When an O atom (bonded to 1 In, 1 Ga and 1 Zn; 3.14 Å from the defect) at an O vacancy (charge 0; the missing O was bonded to 2 In and 1 Ga; nearest metals Ga at 1.5 Å, In at 1.8 Å, Zn at 3.2 Å, In at 3.3 Å and Zn at 3.4 Å) in amorphous In-Ga-Zn oxide (In:Ga:Zn = 5:1:6) is calculated with r2SCAN (remark: not checked against measurements; a learned potential made the glass; includes a lasting rearrangement of the glass; with the core hole its sign may differ), the initial-state O 1s binding-energy shift (relative to its element's mean in the defect-free film) is 0.04 eV and the initial-state O 1s binding-energy shift (relative to the same atom without the defect) is -0.40 eV.

We ran r2SCAN on an O atom (bonded to 1 Ga and 2 Zn; 1.76 Å from the defect) at interstitial H (charge -1; as a hydroxyl; nearest metals Zn at 2.4 Å, Zn at 2.5 Å, Zn at 2.6 Å, Ga at 2.6 Å and Zn at 3.0 Å) in amorphous In-Ga-Zn oxide (In:Ga:Zn = 1:3:6) (remark: not checked against measurements; a learned potential made the glass; metals trap two of the electrons, and in HSE06 such forms are almost never as stable as charge +1; includes a lasting rearrangement of the glass; without the cell's charged background, about 0.2 eV higher per unit of positive charge; with the core hole its sign may differ) and found that its initial-state O 1s binding-energy shift (relative to its element's mean in the defect-free film) is 0.40 eV and its initial-state O 1s binding-energy shift (relative to the same atom without the defect) is 0.48 eV.

We ran r2SCAN on an O atom (bonded to 3 In; 3.48 Å from the defect) at an O vacancy holding one H (charge +1; as H on metal; the missing O was bonded to 2 In and 1 Ga; nearest metals Ga at 1.8 Å, In at 2.6 Å, In at 2.6 Å, Ga at 2.9 Å and In at 3.6 Å) in amorphous In-Ga oxide (In:Ga = 3:1) (remark: not checked against measurements; a learned potential made the glass; without the cell's charged background, about 0.2 eV higher per unit of positive charge; with the core hole its sign may differ) and found that its initial-state O 1s binding-energy shift (relative to its element's mean in the defect-free film) is 0.16 eV and its initial-state O 1s binding-energy shift (relative to the same atom without the defect) is 0.16 eV.

We ran r2SCAN on an O atom (bonded to 2 Ga and 1 Zn; 3.84 Å from the defect) at an O vacancy holding one H (charge -1; as H on metal; the missing O was bonded to 3 Ga; nearest metals Ga at 1.4 Å, In at 2.1 Å, Zn at 2.4 Å, Ga at 3.3 Å and Ga at 3.4 Å) in amorphous In-Ga-Zn-O (In:Ga:Zn = 1:3:2) (remark: not checked against measurements; a learned potential made the glass; metals trap two of the electrons, and in HSE06 such forms are almost never as stable as charge +1; without the cell's charged background, about 0.2 eV higher per unit of positive charge; with the core hole its sign may differ) and found that its initial-state O 1s binding-energy shift (relative to its element's mean in the defect-free film) is 0.62 eV and its initial-state O 1s binding-energy shift (relative to the same atom without the defect) is -0.01 eV.

We ran r2SCAN on an O atom (bonded to 1 In, 1 Ga and 1 Zn; 3.13 Å from the defect) at an O vacancy (charge 0; the missing O was bonded to 1 In and 1 Ga; nearest metals In at 1.6 Å, Ga at 1.6 Å, In at 3.2 Å, Zn at 3.6 Å and Ga at 3.8 Å) in low-density non-crystalline InGaZnO4 (mass density 4.75 g/cm³) (remark: not checked against measurements; a learned potential made the glass; with the core hole its sign may differ) and found that its initial-state O 1s binding-energy shift (relative to its element's mean in the defect-free film) is -0.11 eV and its initial-state O 1s binding-energy shift (relative to the same atom without the defect) is -0.07 eV.

When an O atom (bonded to 3 In and 1 Ga; 2.44 Å from the defect) at interstitial H (charge -1; as H on metal; nearest metals Ga at 1.7 Å, In at 1.9 Å, Zn at 2.2 Å, Ga at 3.0 Å and In at 3.4 Å) in amorphous In-Ga-Zn-O (In:Ga:Zn = 3:1:2) is calculated with r2SCAN (remark: not checked against measurements; a learned potential made the glass; the structure isn't a minimum in HSE06; usually not the lowest form at this charge; without the cell's charged background, about 0.2 eV higher per unit of positive charge; with the core hole its sign may differ), the initial-state O 1s binding-energy shift (relative to its element's mean in the defect-free film) is 0.26 eV and the initial-state O 1s binding-energy shift (relative to the same atom without the defect) is -0.04 eV.

When an O atom (bonded to 2 In and 2 Zn; 3.91 Å from the defect) at an O vacancy holding one H (charge -1; as H on metal; the missing O was bonded to 2 In and 2 Ga; nearest metals In at 1.5 Å, Zn at 1.7 Å, In at 2.3 Å, Ga at 2.8 Å and Ga at 3.7 Å) in amorphous In-Ga-Zn-O (In:Ga:Zn = 4:2:3) is calculated with r2SCAN (remark: not checked against measurements; a learned potential made the glass; metals trap two of the electrons, and in HSE06 such forms are almost never as stable as charge +1; without the cell's charged background, about 0.2 eV higher per unit of positive charge; with the core hole its sign may differ), the initial-state O 1s binding-energy shift (relative to its element's mean in the defect-free film) is -0.63 eV and the initial-state O 1s binding-energy shift (relative to the same atom without the defect) is 0.05 eV.

When an O atom (bonded to 2 In and 1 Ga; 2.85 Å from the defect) at an O vacancy holding one H (charge -1; as H on metal; the missing O was bonded to 1 In and 2 Ga; nearest metals Ga at 1.9 Å, Ga at 2.0 Å, In at 2.2 Å, In at 3.1 Å and Ga at 3.2 Å) in amorphous indium gallium oxide with an atomic In:Ga ratio of 1:1 is calculated with r2SCAN (remark: not checked against measurements; a learned potential made the glass; it may ionize in a larger cell; metals trap two of the electrons, and in HSE06 such forms are almost never as stable as charge +1; without the cell's charged background, about 0.2 eV higher per unit of positive charge; with the core hole its sign may differ), the initial-state O 1s binding-energy shift (relative to its element's mean in the defect-free film) is -0.27 eV and the initial-state O 1s binding-energy shift (relative to the same atom without the defect) is -0.12 eV.

When an O atom (bonded to 3 Ga; 3.43 Å from the defect) at an O vacancy holding two H (charge +2; as one H on metal and a hydroxyl; the missing O was bonded to 3 Ga; nearest metals Ga at 1.8 Å, Ga at 1.9 Å, Ga at 2.2 Å, Ga at 2.8 Å and Ga at 2.9 Å) in amorphous Ga2O3 is calculated with r2SCAN (remark: not checked against measurements; a learned potential made the glass; without the cell's charged background, about 0.2 eV higher per unit of positive charge; with the core hole its sign may differ), the initial-state O 1s binding-energy shift (relative to its element's mean in the defect-free film) is -0.07 eV and the initial-state O 1s binding-energy shift (relative to the same atom without the defect) is 0.03 eV.

When an O atom (neighbours Ga at 1.82 Å (which has 4 O), In at 2.11 Å (5 O), In at 2.27 Å (6 O); 2.36 Å from the defect) at interstitial H (charge -1; as H on metal; nearest metals In at 2.0 Å, Ga at 2.1 Å, In at 2.2 Å, Ga at 2.6 Å and Ga at 3.0 Å) in amorphous In-Ga-Zn-O (In:Ga:Zn = 2:2:1) is calculated with r2SCAN (remark: not checked against measurements; a learned potential made the glass; usually not the lowest form at this charge; without the cell's charged background, about 0.2 eV higher per unit of positive charge; with the core hole its sign may differ), the initial-state O 1s binding-energy shift (relative to its element's mean in the defect-free film) is -0.31 eV and the initial-state O 1s binding-energy shift (relative to the same atom without the defect) is -0.44 eV.

We ran r2SCAN on an O atom (bonded to 2 In, 1 Ga and 1 Zn; 3.04 Å from the defect) at an O vacancy holding one H (charge -1; as H on metal; the missing O was bonded to 2 In, 1 Ga and 1 Zn; nearest metals Zn at 1.8 Å, In at 1.8 Å, Zn at 2.5 Å, In at 2.7 Å and In at 3.5 Å) in amorphous In-Ga-Zn-O (In:Ga:Zn = 4:1:1) (remark: not checked against measurements; a learned potential made the glass; it may ionize in a larger cell; metals trap two of the electrons, and in HSE06 such forms are almost never as stable as charge +1; without the cell's charged background, about 0.2 eV higher per unit of positive charge; with the core hole its sign may differ) and found that its initial-state O 1s binding-energy shift (relative to its element's mean in the defect-free film) is 0.49 eV and its initial-state O 1s binding-energy shift (relative to the same atom without the defect) is 0.22 eV.

We ran r2SCAN on an O atom (bonded to 1 In and 3 Zn; 2.84 Å from the defect) at an O vacancy holding one H (charge +1; as H on metal; the missing O was bonded to 1 In and 3 Zn; nearest metals Zn at 1.9 Å, Zn at 2.0 Å, In at 2.3 Å, Zn at 2.4 Å and Zn at 3.1 Å) in amorphous indium zinc oxide with an atomic In:Zn ratio of 1:3 (remark: not checked against measurements; a learned potential made the glass; without the cell's charged background, about 0.2 eV higher per unit of positive charge; with the core hole its sign may differ) and found that its initial-state O 1s binding-energy shift (relative to its element's mean in the defect-free film) is 0.35 eV and its initial-state O 1s binding-energy shift (relative to the same atom without the defect) is 0.13 eV.

When an O atom (bonded to 1 Ga and 2 Zn; 2.99 Å from the defect) at interstitial H (charge -1; as a hydroxyl; nearest metals Ga at 2.5 Å, Ga at 2.6 Å, Ga at 2.9 Å, Ga at 3.0 Å and Zn at 3.2 Å) in amorphous In-Ga-Zn-O (In:Ga:Zn = 1:2:1) is calculated with r2SCAN (remark: not checked against measurements; a learned potential made the glass; metals trap two of the electrons, and in HSE06 such forms are almost never as stable as charge +1; without the cell's charged background, about 0.2 eV higher per unit of positive charge; with the core hole its sign may differ), the initial-state O 1s binding-energy shift (relative to its element's mean in the defect-free film) is -0.10 eV and the initial-state O 1s binding-energy shift (relative to the same atom without the defect) is 0.02 eV.

When an O atom (bonded to 3 In and 1 Zn; 3.37 Å from the defect) at interstitial H (charge -1; as a hydroxyl; nearest metals In at 2.4 Å, In at 2.5 Å, In at 2.6 Å, In at 2.7 Å and In at 2.9 Å) in amorphous In-Ga-Zn oxide (In:Ga:Zn = 10:1:1) is calculated with r2SCAN (remark: not checked against measurements; a learned potential made the glass; the structure isn't a minimum in HSE06; it may ionize in a larger cell; metals trap two of the electrons, and in HSE06 such forms are almost never as stable as charge +1; includes a lasting rearrangement of the glass; without the cell's charged background, about 0.2 eV higher per unit of positive charge; with the core hole its sign may differ), the initial-state O 1s binding-energy shift (relative to its element's mean in the defect-free film) is -0.06 eV and the initial-state O 1s binding-energy shift (relative to the same atom without the defect) is 0.16 eV.

When an O atom (bonded to 3 In and 1 Zn; 2.39 Å from the defect) at an O vacancy holding two H (charge 0; as two H on metals; the missing O was bonded to 4 In; nearest metals In at 1.9 Å, In at 2.4 Å, In at 2.6 Å, In at 3.5 Å and In at 3.6 Å) in amorphous In-Ga-Zn oxide (In:Ga:Zn = 2:1:1) is calculated with r2SCAN (remark: not checked against measurements; a learned potential made the glass; includes a lasting rearrangement of the glass; with the core hole its sign may differ), the initial-state O 1s binding-energy shift (relative to its element's mean in the defect-free film) is 0.37 eV and the initial-state O 1s binding-energy shift (relative to the same atom without the defect) is 0.11 eV.